{"compound": "KPtF6(11-20) slab", "space_group": "R-3", "system": "d_slab = 11.2 Å", "method": "r²SCAN", "surface energy σ [J/m²]": 0.1}